First-principles data

compound; symmetry; system; functional; remark; result
lanthanum copper hafnium nitride LaCuHf2N4; No. 63; -; DFT (r2SCAN); -; B0 205 GPa
CdAt2; No. 166; two-dimensional crystal, number of layers: 4; r²SCAN+D3(BJ); -; cleavage energy 0.22 J m⁻²
Sr2MnPt3Si4; C222; Pd substituting for Pt (4-fold site), 1 in 9; HSEsol; -; "density of states within about 0.4 eV of the Fermi energy 0.344 states/eV per atom; DOS spin polarization near EF 4.95 %; net μ_spin per cell 11.4 μB; largest local spin magnetic moment μ_spin 4.085 μB"
SnClBr; Pnma; neutral H interstitial, 24-atom cell, from the pure elements; hybrid DFT (HSE06); doubtful: it includes the strain energy of another functional's geometry; formation energy E_f 2.66 eV
SrS2O; No. 41; -; DFT (PBEsol); doubtful: the cell and its end members may not have kept one structure; formation energy referenced to the Aea2 phases of SrS3 and SrO3 97.35 meV/atom
Mg-Pd-Sn compound Mg2Pd3Sn2; No. 160; neutral Mg-on-Pd antisite defect (site 1 of 3), relative to the pure elements, supercell of 28 atoms; PET-OMAD-S (machine-learned potential); -; formation energy E_f 1.93 eV
(11-20) Ga4NP2Sb surface; No. 156; 5.7 Å thick; DFT (r2SCAN); -; calculated minimum direct band gap 0.967 eV
Fe12Ir2AlSn; P2/m; -; DFT (PBEsol); -; volume 12.2 Å³/atom
Bi2Se2Te; No. 160; two-dimensional crystal, number of layers: 2; r²SCAN+D3(BJ); -; cleavage energy 0.34 J m⁻²
CsRbH2BrCl3; C2; -; RPA@r²SCAN; -; E_form -1.36 eV/atom
(100) lithium thioindate surface; No. 33; 3.4 Å thick; optB88-vdW; doubtful: it includes the strain energy of another functional's geometry; surface energy 0.51 J m⁻²
Te4AsP3S2; No. 8; -; rVV10; -; "mean As–neighbor distance (6 nearest neighbors) 2.920 angstrom; mean P–neighbor distance (6 nearest neighbors) 2.841 angstrom"